crystal  space group  system  method  remark  result
polar orthorhombic HfO<sub>2</sub>  Pca2<sub>1</sub>, orthorhombic  Ti atom occupying a Hf lattice site complexed with a Zr atom occupying a Hf lattice site, charge -2, spin 1, about C1 symmetry, nucleus: Hf with 7 O at 2.06 to 2.23 Å, 3.38 Å from the atom with the most spin  r²SCAN on HSE06 geometries  the electron may be partly the host's own  local spin population from Voronoi analysis 0.015 electrons
monoclinic ZrO2  P21/c  Nb on Zr's site next to a vacancy of O, charge 0, spin 1/2, on the O site with 4 Zr at a mean 2.21 Å, about C1 symmetry, nucleus: O with 1 Nb at 2.04 Å and 2 Zr at 2.07 to 2.14 Å, 2.04 Å from the atom with the most spin  DFT-HSE06  the sign means little, as η is near 1  electric quadrupole interaction constant eQV_zz/h of O-17 -1.49 MHz; asymmetry parameter of the electric-field-gradient (EFG) tensor 0.92
otherwise hydrogen-terminated Si(110) surface  -  reaction BH3(g) → BH2* + H* (dissociative adsorption) at two top atoms that face each other across a trough (bare Si and bare Si), 1.25 nm² cell  r²SCAN+rVV10  -  B-Si internuclear distance across the new bond in the optimized product structure 2.06 Å; H-Si internuclear distance across the new bond in the optimized product structure 1.61 Å
B1 MgO  -  Sc atom occupying a Mg lattice site complexed with a vacancy on the Mg sublattice, charge +2, spin 3/2, about C2v symmetry, nucleus: O with 6 Mg at 2.09 to 2.13 Å, 5.12 Å from the atom with the most spin, mean of 2 alike  DFT-HSE06  -  a<sub>iso</sub>(¹⁷O) -0.70 MHz; anisotropic ¹⁷O hyperfine coupling constant b (A∥ = a + 2b) -1.82 MHz; electric quadrupole interaction constant eQV_zz/h of O-17 -0.82 MHz; asymmetry parameter of the electric-field-gradient (EFG) tensor 0.30; local spin population from Voronoi analysis 0.030 electrons; N<sub>s</sub>↑ − N<sub>s</sub>↓ in the atom's PAW sphere 0.001 electrons
(111) face of bare silver  -  ordered monolayer of the alcohol C12H26O (R-OH → RO* + ½ H2, R = dodecyl), 3.97 molecules per nm², 2 per cell  r²SCAN+rVV10 on rev-vdW-DF2 geometries  this kind of calculation missed its lab check; such changes were mostly too negative  work function difference (coated minus uncoated) -0.80 eV
H-covered 3C-SiC(001)-2×1  -  reaction SiH2Cl2(g) + H* → SiH2Cl* + HCl(g) (exchange with a surface group; the two bonds swap partners) at a surface Si atom, 1.52 nm² cell  ωB97M-V//r²SCAN+rVV10  not checked against measurements  transition-state energy relative to the adsorbed state 2.90 eV; ΔE‡ measured from the infinitely separated reactants 2.51 eV; reverse activation barrier measured from the adsorbed final state 1.75 eV; overall activation energy, largest rise from any state to a later one, with desorption included 2.90 eV
bare Pt(111)  -  surface Pt atom (bonded to 9 Pt, and to C of the adsorbate; 0.1 Å above the adsorbate-free surface's top heavy atom; one of 3 alike) beside the adsorbed product of the step Pt(MeCp)Me3 → C9H15Pt* + H* (Pt(MeCp)Me3 dissociates at a C-H bond of the ring's methyl), coverage 0.94 per nm²  r²SCAN on r²SCAN+rVV10 geometries  the program warned about the relaxation's electronic state; the product may have lower forms  atoms-in-molecules (AIM) charge on Pt in the ground state 0.01 e; Pt Bader charge (core-hole state, incl. hole charge) 0.06 e; initial-state Pt 4f7/2 CLS range over like atoms (max − min) 0.18 eV
reaction Ru(dmpd)2* → Ru(CH3C(CH2)CHC(CH2)CH2)(dmpd)* + H* on Ru(10-15) precovered with 11.8 H per nm²  -  1.69 nm² cell, dmpd: 2,4-dimethylpentadienyl  r²SCAN+rVV10//rev-vdW-DF2  the same calculation in rev-vdW-DF2 missed its lab check on clean surfaces' barriers; an adsorbed state may be short-lived  E<sub>TS</sub> − E<sub>IS</sub>, with the adsorbed reactant as initial state 0.72 eV
zinc-blende GaAs  F-43m  Ta on Ga's site, in its lowest form at each charge  DFT-r2SCAN  -  E(+1/0) - E<sub>VBM</sub> 0.37 eV; linear pressure coefficient of ε(+1/0) − E<sub>VBM</sub> -9 meV/GPa; d[E<sub>C</sub> − ε(+1/0)]/dP 119 meV/GPa
amorphous oxide with a metal composition of In:Ga:Zn = 5:1:3  -  O atom (neighbours In at 2.09 Å (which has 5 O), In at 2.09 Å (4 O), In at 2.20 Å (6 O), Zn at 2.21 Å (5 O); 2.74 Å from the defect) at an O vacancy with one H 2.3 Å away (charge 0; as H on metal; the missing O was bonded to 3 In and 1 Zn; the metals nearest to the vacant site are In at 1.9 Å, In at 2.0 Å, In at 2.7 Å, Zn at 2.7 Å and In at 3.4 Å)  LAK on r²SCAN geometries  a learned potential made the glass; the structure isn't a minimum in HSE06; this form is never the stable one in HSE06  N<sub>s</sub>↑ − N<sub>s</sub>↓ in the atom's PAW sphere 0.004 electrons; l = 1 projected spin population in the atom's PAW augmentation sphere 0.051 electrons
amorphous indium-zinc oxide (5:1 In:Zn)  -  O atom (bonded to 4 In; 2.86 Å from the defect) at an O vacancy holding two H (charge 0; as two H on metals; the missing O was bonded to 2 In and 1 Zn; nearest metals Zn at 2.0 Å, In at 2.2 Å, In at 2.5 Å, Zn at 2.7 Å and In at 3.5 Å)  HSE06 on r²SCAN geometries  such values missed their lab check; a learned potential made the glass; includes a lasting rearrangement of the glass  ¹⁷O QCC (C_Q) 4.82 MHz
zinc-blende InP  -  B atom occupying an In lattice site complexed with H at an interstitial site, charge +1, C3v symmetry, local vibrational mode: the 5th highest of 10, mostly of atoms other than the defect's H and B  DFT-r2SCAN  -  harmonic wavenumber ν̃ 369 1/cm; ω<sub>harm</sub> (defect B: ¹¹B → ¹⁰B) 369 1/cm
the reaction HCOOH* → COOH* + H* on Ir(111) precovered with 7.8 Cl per nm²  -  1.03 nm² cell  harmonic transition-state theory on RPBE//rev-vdW-DF2  the layer rearranges into a higher form than its reference, and a lower one may exist; the search may have missed a lower arrangement of the layer  lg(k<sub>fwd</sub>/s⁻¹) at 200 °C -3.9; lg(k<sub>fwd</sub>/s⁻¹) at 300 °C -1.5; lg(k<sub>fwd</sub>/s⁻¹) at 400 °C 0.3; log10 of the backward rate constant in site⁻¹ s⁻¹ at 300 °C and unit coverages 5.5; log10 of the unblocked reaction probability per gas-surface encounter at 300 °C (no blocking by the layer) -17.8
CdTe  F-43m, cubic  in shear on (001) along [100], other stresses relaxed  DFT-r2SCAN  -  minimum acoustic wave modulus ρv_min² (25.8% shear strain) 1.2 GPa
gaseous SnH3(NHMe)  -  name: trihydrido(methylamido)tin  binary-encounter-Bethe (BEB) theory on G0W0 levels//ωB97X-D3(BJ)  this method missed its lab check  maximum total ionisation cross section by electron impact 11.1 Å²
Rh_4 cluster on α-cristobalite SiO<sub>2</sub>(101) (4.9 NH<sub>2</sub>/nm²)  -  lowest form found, unreacted with the surface  r²SCAN+rVV10  this method missed its lab check; may include a change of the surface itself; rests on an intact structure that is metastable against reacting with the surface; the surface is metastable, as it has a lower form  cluster binding energy per atom vs. separated adatoms on the surface (positive = bound) 0.76 eV; detachment energy of one atom to an isolated adatom 1.51 eV; E<sub>form</sub> per atom (vs. bulk metal) 2.80 eV; binding energy per atom relative to free atoms (positive = bound) 2.99 eV; energy to split into supported clusters of 2 and 2 atoms 0.78 eV
gas-phase abstraction Ti(N(CH3)2)2Cl2 + OH → Ti(CH3NCH2)(N(CH3)2)Cl2 + H2O  -  -  transition-state theory with Eckart tunneling on ωB97M-V//ωB97X-D3(BJ)  not checked against measurements; in ωB97M-V at 300 °C it's limited by collisions, so only an upper bound; overstated, as the saddle lies below the reactants  log₁₀[k<sub>∞</sub>(100 °C)/(cm³ molec⁻¹ s⁻¹)] -9.3; log₁₀[k<sub>∞</sub>(200 °C)/(cm³ molec⁻¹ s⁻¹)] -9.2; log₁₀[k<sub>∞</sub>(300 °C)/(cm³ molec⁻¹ s⁻¹)] -9.2; log₁₀[k<sub>∞</sub>(400 °C)/(cm³ molec⁻¹ s⁻¹)] -9.1
gas-phase ligand exchange NbH3Cp2 + SiH2Cl2 → NbH2Cp2Cl + SiH3Cl  -  -  ωB97X-D3(BJ)  -  ΔS‡ (298 K, 1 bar, singlet path, vs. separated reactants) -168.0 J/(mol K); ZPE correction to the singlet barrier height measured from the isolated reactants 9.0 kJ mol⁻¹
wurtzite GaN  -  F atom occupying a N lattice site complexed with a Mn atom occupying a Ga lattice site, charge +2, spin 2, about Cs symmetry, nucleus: N with 1 Mn at 1.92 Å and 3 Ga at 1.97 to 1.98 Å, 1.92 Å from the atom with the most spin  DFT-HSE06  -  ¹⁴N principal hyperfine coupling constant (smallest in magnitude) -1.37 MHz; ¹⁴N A-tensor eigenvalue of intermediate magnitude -1.65 MHz; ¹⁴N hyperfine A-tensor eigenvalue with the largest absolute value -6.43 MHz; core-polarization correction to the ¹⁴N Fermi-contact hyperfine coupling 1.23 MHz
O vacancy with Mg in place of Hf beside it near the interface of amorphous HfO2 on amorphous SiO2  -  0.3 Å into the amorphous HfO2 from interface 1  DFT-HSE06  one site in one model  net spin moment, q = -1 1 μB; peak single-atom spin from Hirshfeld population analysis, on Si, in the -1 charge state 0.49 μB
non-crystalline CaMgSi<sub>2</sub>O<sub>6</sub>  -  one H2O molecule, at one cell's bottleneck, in a ring of 3 Ca, 1 Mg, 2 Si and 6 O atoms, centred 1.14 Å from the nearest atom of the undisturbed glass, closest contact H to O 1.37 Å  rev-vdW-DF2 on r²SCAN+rVV10 geometries  not checked against measurements; a learned potential made the glass; bonds of the glass change; for the intact gas, which may also react with the glass; a lower path may be missing  gas permeation barrier, taken as the maximum insertion energy along the easiest path through the glass with respect to the free gas 1.50 eV; migration energy E<sub>m</sub> (deepest site to the peak of the lowest-barrier path across the glass) 2.35 eV
gas-phase proton-transfer reaction SiI<sub>3</sub>CH<sub>3</sub> + HI → SiI<sub>4</sub> + CH<sub>4</sub>  -  -  ωB97X-D3(BJ)  -  ΔS‡ (298 K, 1 bar, singlet path, vs. separated reactants) -150.6 J/(mol K); ZPE correction to the singlet barrier height measured from the isolated reactants 3.6 kJ mol⁻¹
amorphous indium-zinc oxide (1:2 In:Zn)  -  Zn atom (bonded to 4 O; 2.02 Å from the defect) at an O vacancy (charge +2; the missing O was bonded to 4 Zn; nearest metals Zn at 2.0 Å, Zn at 2.4 Å, Zn at 2.8 Å, Zn at 2.8 Å and Zn at 3.1 Å)  HSE06 on r²SCAN geometries  such values missed their lab check; a learned potential made the glass; includes a lasting rearrangement of the glass  nuclear quadrupole coupling constant C_Q of ⁶⁷Zn 29.5 MHz
Ga replacing Hf near the interface of an amorphous HfO<sub>2</sub> layer on amorphous InGaZnO<sub>4</sub>  -  0.6 Å into the amorphous HfO2 from interface 2, at a site bonded to 8 O  TASK  one site in one model; a metastable level in HSE06; the glass itself may hold the carrier; the same calculation in HSE06 missed its lab check  0/-1 CTL referenced to the VBM of amorphous InGaZnO<sub>4</sub> 0.68 eV